Simulation summary

Q: What does r2SCAN give for an O atom (bonded to 2 Ga and 2 Zn; 3.78 Å from the defect) at interstitial H (charge +1; as a hydroxyl; nearest metals Ga at 2.4 Å, Ga at 2.6 Å, Zn at 2.7 Å, Zn at 2.9 Å and In at 3.2 Å) in low-density amorphous InGaZnO4 (4.75 g/cm³) (remark: not checked against measurements; a learned potential made the glass; without the cell's charged background, about 0.2 eV higher per unit of positive charge; with the core hole its sign may differ)?
A: The initial-state O 1s core-level shift (CLS) from the mean O binding energy in the defect-free film is 0.69 eV and the initial-state ΔBE(O 1s) vs. the same atom without the defect is 0.04 eV.

Q: What does rev-vdW-DF2 give for an ordered monolayer of the thiol C11H22S (R-SH → RS* + ½ H2, R = undec-10-enyl) on bare Mo(110) (remark: this kind of calculation missed its lab check)?
A: The packing density with the lowest energy per molecule among 3.58, 4.09 and 4.77 is 3.58 molecules/nm².